a mean-field microkinetic model on optB88-vdW//rev-vdW-DF2 (worse than guessing on published processes) run on thermal ALD cycle NbCl5 → purge → SiH3Cl → purge for NbSi2 on the Si-terminated (10-12) surface of NbSi2, doses: 10 Pa for 2 s then 100 Pa for 10 s, with 5 s purges (remark: this model missed its lab check; some by-products' volatility is assumed; saturation is unsure, as dense layers rebuild the surface; no growth of NbSi2; that may be false, as this functional puts deposition too far uphill; the outcome rests on a by-product's vapour pressure, which is very unsure) finished: net Nb atom uptake per ALD cycle at 100 °C = 0.00 atoms/nm², net Si atom uptake per ALD cycle at 100 °C = 0.00 atoms/nm²
DFT-HSE06 run on baddeleyite-type hafnium(IV) oxide, N interstitial, M_tot = 1 μ_B at q = +2, M_tot = 0 μ_B at q = +1 (remark: such energies were too low in their lab check) finished: vertical luminescence energy for conduction-band electron capture, initial defect charge +2 = 1.64 eV, E_opt (vertical), electron photoionization to the conduction band from charge +1 = 5.52 eV
DFT-HSE06 run on α-quartz silicon(IV) oxide (P3221, #154), Pt interstitial, charge +1, spin 1/2, about C2 symmetry, nucleus: Pt with 2 O at 2.05 Å, part of the defect and with the most spin (remark: transition-metal guests' couplings missed their lab check; the orbital term is left out, and may be large) finished: anisotropic ¹⁹⁵Pt hyperfine coupling constant b (A∥ = a + 2b) = 314 MHz
LAK on r2SCAN geometries run on amorphous In-Ga-Zn oxide (In:Ga:Zn = 1:1:4), In atom (neighbours O at 2.01, 2.09, 2.17, 2.20 and 2.22 Å; nearest metal Zn at 2.67 Å; 4.36 Å from the defect) at an O vacancy (charge +1; the missing O was bonded to 1 Ga and 3 Zn; nearest metals Ga at 1.7 Å, Zn at 1.7 Å, Zn at 2.2 Å, Zn at 2.6 Å and Zn at 2.9 Å) (remark: a learned potential made the glass; this form is never the stable one in HSE06) finished: s-orbital spin population in the atom's PAW sphere = 0.001 electrons, p-orbital spin population in the atom's PAW sphere = 0.000 electrons, d spin density integrated over the atom's PAW sphere = 0.000 electrons
rev-vdW-DF2 run on bare Pt(111) substrate, ordered monolayer of the thiol C6H6S (R-SH → RS* + ½ H2, R = phenyl), Γ = 5 molecules nm⁻², 2/cell (remark: this kind of calculation missed its lab check; such tilts were far too large) finished: avg. tail tilt vs. surface normal = 31 degrees
TASK on r2SCAN geometries run on Bi-doped Si3Ge (P-4m2, 1.5×10²¹ cm⁻³, 12.5% of Ge sites substituted), atomically ordered alloy, neutral dopants on a regular lattice, r2SCAN cell of the dopant-free crystal, SOC off (remark: not checked against measurements) finished: shift of the lowest split CBM level upon doping = -0.461 eV, spectral weight of the lowest level formed by splitting of the conduction band edge Ec = 83 %, ΔE of the second-lowest split CBM level (doped minus undoped) = 0.319 eV, unfolded spectral weight of the second-lowest component of the split conduction band minimum = 14 %
RPBE//r2SCAN+rVV10 run on (111) surface of silicon with every outermost atom terminated by a single hydrogen atom, etch step (*Si)GeHCl2 + HF(g) + H2O(g) → *SiH + GeHCl2F(g) + H2O(g) (HF breaking the last Ge-Si back bond, with H2O as the proton's relay), periodic slab with a lateral area of 1.15 nm² (remark: not checked against measurements) finished: co-adsorption energy of the two reactant molecules (negative if bound) = -0.34 eV, energy of reaction for infinitely separated reactants and products = -0.37 eV, reaction energy from separated reactants to adsorbed products = -0.20 eV, desorption energy E_des of both gas-phase products = -0.17 eV
transition-state theory on ωB97M-V//r2SCAN+rVV10 run on amorphous MoO3 with 4.1 OH/nm² (model of the native oxide on Mo), reaction [C2H3O2]* + HfCl4 → Cl* + [C2H3O2]HfCl3* at a full inhibitor layer of acetic acid (bound by AcOH + OH* → C2H3O2* + H2O; 4.1 per nm²), in-plane cell area 1.46 nm², pressure of the gas 10 Pa (remark: not checked against measurements; a lower path may exist; a structure isn't fully relaxed; a surface atom is drawn up, over an unknown barrier; from a constrained structure, not a true saddle; in the adsorbed product the ligand only bridges to the surface; one patch of a glass that a learned potential made; other bonds change too; the reference layer relaxed to a lower form; with estimated vibrations) finished: decadic logarithm of the reverse reaction rate constant, k in s⁻¹, at 250 °C = 7.7
rev-vdW-DF2 run on substitutional V at the W site in freestanding monolayer 2H-WS2 under 2% biaxial tensile strain (remark: such values missed their lab check) finished: (0/+1) level relative to the valence band maximum = -0.28 eV, (0/+1) level's depth below the conduction band minimum = 1.73 eV, Fermi-level position of the +1/0 charge-state transition, with the vacuum level as zero = -6.15 eV, (-1/0) level relative to the valence band maximum = 0.54 eV, (-1/0) level's depth below the conduction band minimum = 0.91 eV, Fermi-level position of the 0/-1 charge-state transition, with the vacuum level as zero = -5.33 eV
r2SCAN+rVV10//rev-vdW-DF2 run on dissociation of SiHN(C(CH3)(NCH(CH3)2))(CH(CH3)2)* into SiN(C(CH3)(NCH(CH3)2))(CH(CH3)2)* and H* on the Co(0001) surface (remark: the same calculation in rev-vdW-DF2 missed its lab check; its magnetic state may differ from rev-vdW-DF2's) finished: reaction barrier measured from the adsorbed reactant = 0.71 eV
r2SCAN + SOC + Boltzmann transport with a constant mean free path run on ScIr3B4 (P63/m, #176), r2SCAN lattice parameters and atomic positions (remark: not checked against measurements) finished: three-axis average of the transverse orbital MR at a field-mean free path product of 100 T nm = 2.7 %, three-axis average of the transverse orbital MR at a field-mean free path product of 1000 T nm = 98 %, orbital Δρ/ρ (B ∥ I, three-axis average, Bℓ = 100 T nm) = 0.74 %, orbital Δρ/ρ (B ∥ I, three-axis average, Bℓ = 1000 T nm) = 15 %
RPBE + Boltzmann transport with electron-phonon scattering run on rocksalt scandium monophosphide (Fm-3m, #225) (remark: the same calculation in r2SCAN missed its lab check) finished: phonon-limited electrical resistivity at 295 K = 16.2 μΩ·cm, electron mean free path λ at 295 K, from the ρλ product and the phonon-limited resistivity = 27.1 nm
ωB97X-D3(BJ) run on gas-phase addition of N2H4 to MoOCl4 to form Mo(NH2NH)(OH)Cl4 finished: r(H···N) in the product (cleaved bond) = 4.14 Å, Mayer bond index for the cleaved H-N bond in the product = 0.00, interatomic distance R(Mo-N) of the newly created bond in the product = 2.05 Å, MBO of the newly formed Mo–N bond in the product = 1.53, interatomic distance R(H-O) of the newly created bond in the product = 0.97 Å, MBO of the newly formed H–O bond in the product = 0.91
DFT-r2SCAN run on (110) bcc W/(0001) C40 NbSi2 stack, sequence from the lowest layer up, 11:4 near-coincidence of surface cells, strains within 2.1%, 11° rotation between one crystal's close-packed rows and the next's (remark: an idealized interface) finished: bottom W net Bader charge per unit interface area = 0.4 e/nm², Bader net charge per unit area, upper NbSi2 = -0.4 e/nm²
ωB97M-V//ωB97X-D3(BJ) run on gaseous MoCl5(OH), name: pentachloro(hydroxo)molybdenum finished: Mo 4d component of the MO hosting the attached electron after geometry relaxation of the anion = 60 %, Cl 3p component of the MO hosting the attached electron after geometry relaxation of the anion = 36 %, RMS orbital radius of the additional electron in the relaxed negative ion = 1.8 Å
ωB97M-V//ωB97X-D3(BJ) run on gas-phase reaction e + WSCl → WS + Cl⁺ + 2e (remark: not checked against measurements; a ground state's spin is unsure) finished: thermodynamic threshold energy at 0 K = 17.63 eV
BEEF-vdW on rev-vdW-DF2 geometries run on bare Cu(111), ordered monolayer of the thiol C4H10S (R-SH → RS* + ½ H2, R = butyl), 3.64 molecules per nm², 1 per cell (remark: this kind of calculation missed its lab check; without the metal adatoms that real thiolates bind; such changes were mostly too negative) finished: work function change upon coating = -0.87 eV
RPBE//rev-vdW-DF2 run on adlayer of atomic Si on Si-terminated hexagonal MoSi2(10-11), simulation cell of 1.07 nm² in the surface plane (remark: not checked against measurements) finished: adsorbate formation energy averaged over the layer, 0.9 nm⁻², with chemical potentials set by SiH4(g) and H2(g) = -0.40 eV, adsorbate formation energy averaged over the layer, 3.7 nm⁻², with chemical potentials set by SiH4(g) and H2(g) = -0.26 eV, adsorbate formation energy averaged over the layer, 5.6 nm⁻², with chemical potentials set by SiH4(g) and H2(g) = -0.12 eV, adsorbate formation energy averaged over the layer, 7.5 nm⁻², with chemical potentials set by SiH4(g) and H2(g) = -0.02 eV, adsorbate formation energy averaged over the layer, 9.4 nm⁻², with chemical potentials set by SiH4(g) and H2(g) = -0.02 eV, adsorbate formation energy averaged over the layer, 11.2 nm⁻², with chemical potentials set by SiH4(g) and H2(g) = 0.00 eV
optB88-vdW//r2SCAN+rVV10 run on amorphous Ta2O5 with 4.7 OH per nm², reaction [C5H7O2]* + HfCl4 → Cl* + [C5H7O2]HfCl3* at a full inhibitor layer of acetylacetone (enol) (bound by Hacac + OH* → C5H7O2* + H2O; 3.1 per nm²), less one molecule per cell,, 1.27 nm² cell (remark: not checked against measurements; one patch of a glass that a learned potential made; the slab has a lower form) finished: adsorbed-product state energy with respect to the isolated reactants = -0.87 eV
LAK + Landauer transport run on junction of two (111)-oriented face-centered cubic iridium crystals separated by 4 atomic planes of (110)-oriented body-centered cubic tungsten, bottom-to-top order, 15:14:15 commensurate interface supercell (surface cells per layer), max. strain 1.8%, layer-to-layer twist of close-packed rows 11°, then 11°, top and bottom electrodes aligned (remark: the same calculation in r2SCAN missed its lab check on sharp joins of pure metals; an idealized interface) finished: area-specific resistance = 2.24 fΩ m², electron reflection coefficient R (mean) = 80.5 %, Landauer conductance per unit cross-sectional area = 0.3591 ×10¹⁵ S/m²
r2SCAN+rVV10 run on clean (100) surface of MgO, top Mg atom (originally bonded to 5 O) carrying 2 Cl and 1 NH3 (the surface has 2 H on its O atoms), lateral cell area of 1.41 nm² (remark: a state may be metastable) finished: atoms-in-molecules (AIM) Bader charge of Mg = 1.74 e, net Bader charge of all ligands = -1.70 e, displacement of the Mg atom toward the vacuum = 1.17 Å, d_min(Mg–surface) = 2.02 Å, remaining back-bond count of the Mg atom to the surface = 2
r2SCAN+rVV10 on r2SCAN geometries run on extra K atom in organosilicate low-k glass (SiCOH) with one methyl group bonded to each Si, charge q = +1, EF − E_VBM = Eg/2, mean of the per-cell minimum-energy sites (remark: not checked against measurements; the glass is a bond-switching model) finished: dissolution energy relative to bulk K = -1.62 eV, solution energy referenced to the isolated K atom = -2.54 eV
DFT-HSE06 run on ordered Hf0.5Zr0.5O2 (Pc, #7), C substituting for O, polar orthorhombic phase, Hf and Zr in alternate (001) planes, charge -1, spin 1/2, on the O site with 2 Hf and 2 Zr at a mean 2.19 Å, about C1 symmetry, nucleus: Hf with 7 O at 2.04 to 2.25 Å, 4.23 Å from the atom with the most spin (remark: this charge is never the stable one) finished: net unpaired spin inside the atomic Voronoi polyhedron = 0.004 electrons, d-projected spin magnetization within the atom's PAW sphere = 0.004 electrons
r2SCAN-D4//ωB97X-D3(BJ) run on Cl⁻ formation from gaseous SiCl(NH2)3 by electron-induced ion-pair dissociation, leaving Si(NH2)3⁺ (remark: not checked against measurements) finished: thermodynamic threshold energy at 0 K = 6.88 eV
DD-RSH-CAM run on tetragonal barium metatitanate (P4mm, #99), Mo interstitial (remark: the perfect host is probably unstable at 0 K; a lower state may be missing; a further charge may be stable; this method missed its lab check) finished: highest stable charge q = 6 e, lowest stable charge state q = 0.00 e
DD-PBE0 run on an interstitial N2 molecule in amorphous InGaZnO4 (cooled at 270 K/ps), mean over sites beside voids, Fermi level at the conduction band minimum, against N2 gas (remark: a learned potential made the glass; not checked against measurements; without dispersion) finished: defect formation energy, q = 0 = 0.80 eV
DD-RSH-CAM run on B3 aluminium antimonide, F substituting for Sb (remark: spin-orbit coupling matters here, and is left out) finished: (0/+2) level relative to the valence band maximum = 0.39 eV, (0/+2) level's depth below the conduction band minimum = 1.40 eV, (-2/0) level relative to the valence band maximum = 1.07 eV, (-2/0) level's depth below the conduction band minimum = 0.72 eV
DFT (LDA) run on halite-type Al0.67Sc0.33N with indium replacing 12.5% of the host cations, fully relaxed, single Al26Sc16In6N48 SQS (remark: the same calculation in r2SCAN+rVV10 missed its lab check) finished: total energy relative to the wurtzite structure = 89.7 meV per formula unit
optB88-vdW//rev-vdW-DF2 run on I loss from cyclic CH(SiI3)CHCHCHCH* to cyclic CH(SiI2)CHCHCHCH* and adsorbed I on Si-terminated TaSi2(10-12) (remark: not checked against measurements; the surface itself rearranges) finished: ΔE_rxn (species adsorbed separately) = -1.49 eV
DFT-HSE06 run on polar orthorhombic (Pca2_1) ZrO2, Si on 3.12% of cation sites, uncompensated O vacancies on 3.12% of O sites, fully relaxed, single Zr31SiO62 SQS (remark: not checked against measurements) finished: εr^S (static, mean) = 25.8, orientationally averaged ε∞ = 5.02, εaa(0) at fixed strain, a being the long axis = 21.3, ε22^S (static) = 28.5, εcc(0) at fixed strain, c being the polar axis = 27.6
r2SCAN+rVV10 run on organosilicate glass (SiCOH) with CH2 as a quarter of its bridges (modelled as Si32C16O48H32), reaction Si-O + NH3 → Si-NH2 + H-O of one molecule with one Si-O bond, at one 1.62 Å bond picked as typical, with the attacked Si bonded to 4 O, and the leaving O to 2 Si at an angle of 136° to the bond, before the molecule comes (remark: the glass is a bond-switching model) finished: q_Bader(attacked Si) = 3.26 e, Bader charge on the leaving O atom = -1.64 e
DFT-PBEsol run on β-Si3N4(0001) with surface densities of 6.0 nm⁻² for NH2 and 6.0 nm⁻² for NH, band of the Si-N stretch of NH2 bonded to Si (mixed with the motion of the slab's own bonds; one mode per cell) at the reacting site before the step N-H* + Si(nPr)Cl3 → N-Si(nPr)Cl2* + HCl, lateral cell size 1.5 nm² (remark: not checked against measurements; rough, from few k-points) finished: sum of the two in-plane components of the infrared intensity per cell = 170 km/mol